Computed values

Calculations on Vac_Sr^0 in PtRh3Sr2 (R-3m, No. 166) (24-atom cell, from the pure elements) with DFT-r2SCAN yield a defect formation enthalpy ΔH_f of 3.0 eV. With DFT-r2SCAN, we obtain for Vac_Fe^0 in Fe2Ge7Y3 (P2/m, No. 10) (24-atom cell, from the pure elements) a defect formation enthalpy ΔH_f of 0.3 eV. With DFT-HSE06, we obtain for a neutral Ta-on-W antisite in HfTaW2Si2 (Fmm2) (36-atom cell, from the pure elements) (remark: doubtful: it includes the strain energy of another functional's geometry) a defect formation enthalpy ΔH_f of -0.9 eV. With r²SCAN+D3(BJ), we obtain for a neutral Mo vacancy in VMo2NbO8 (Cmmm) (24-atom cell, from the pure elements) (remark: not the ground state; doubtful: it includes the strain energy of another functional's geometry) a defect formation enthalpy ΔH_f of 3.6 eV. With DFT-r2SCAN, we obtain for Ga_Hf^0 in Ga3Hf3NiRh2 (P31m, No. 157) (27-atom cell, from the pure elements) a defect formation enthalpy ΔH_f of 1.6 eV. With optB88-vdW, we obtain for a neutral Li interstitial in CdZn2SeTe2 (C222) (24-atom cell, from the pure elements) (remark: doubtful: it includes the strain energy of another functional's geometry) a defect formation enthalpy ΔH_f of -0.2 eV. Calculations on Ge_Mn^0 in Ga2GeMn2 (P-3m1, No. 164) (30-atom cell, from the pure elements) with DFT-HSE06 (remark: doubtful: it includes the strain energy of another functional's geometry) yield a defect formation enthalpy ΔH_f of 0.9 eV. With DFT-r2SCAN, we obtain for Se_Mo^0 in MoSe4Ti (Cm, No. 8) (36-atom cell, from the pure elements) (remark: doubtful: it includes the strain energy of another functional's geometry) a defect formation enthalpy ΔH_f of 3.1 eV. Calculations on Vac_Co^0 in CCo2Sc (P6_222, No. 180) (36-atom cell, from the pure elements) with DFT-r2SCAN yield a defect formation enthalpy ΔH_f of 0.9 eV. With DFT-PBEsol, we obtain for Vac_B^0 (3-fold site) in B2CaS4 (Cc, No. 9) (42-atom cell, from the pure elements) a defect formation enthalpy ΔH_f of 2.2 eV. Calculations on Co_Nb^0 in Co3CuNb2 (R-3m, No. 166) (24-atom cell, from the pure elements) with r²SCAN+rVV10 (remark: doubtful: it includes the strain energy of another functional's geometry) yield a defect formation enthalpy ΔH_f of -1.6 eV. Calculations on Vac_In^0 in CoInSe3Ti (P2_1/m, No. 11) (36-atom cell, from the pure elements) with DFT-PBEsol yield a defect formation enthalpy ΔH_f of 0.2 eV. Calculations on a neutral Nb-on-Zr antisite (4-fold site) in LaZr2NbO8 (I-4) (24-atom cell, from the pure elements) with SevenNet-0 (machine-learned potential) yield a defect formation enthalpy ΔH_f of 2.7 eV. With optB86b-vdW, we obtain for Vac_Zn^0 (site 1 of 3) in Ag6SrZn6 (C2/m, No. 12) (26-atom cell, from the pure elements) (remark: doubtful: it includes the strain energy of another functional's geometry) a defect formation enthalpy ΔH_f of 0.9 eV. Calculations on a neutral Mn vacancy (site 2 of 2) in LiMnPO5 (P-1) (32-atom cell, from the pure elements) with mBEEF (remark: doubtful: it includes the strain energy of another functional's geometry) yield a defect formation enthalpy ΔH_f of 10.7 eV. With r²SCAN+SOC, we obtain for Vac_Sn^0 (site 3 of 3) in Ge7Si4Sn3 (Imm2, No. 44) (28-atom cell, from the pure elements) (remark: doubtful: it includes the strain energy of another functional's geometry) a defect formation enthalpy ΔH_f of 2.8 eV.